Calculated properties

Task: estimate the full matrix elements in PBEsol, on HSE06's bands result for CsGaSe2 in C2/c (carriers: holes).
Answer: hole mobility calculated with full matrix elements 1 cm²/(V s)

Q: What does full matrix elements in PBEsol, on HSE06's bands give for wurtzite BeTe (carriers: holes)?
A: The hole mobility calculated with full matrix elements is 800 cm²/(V s).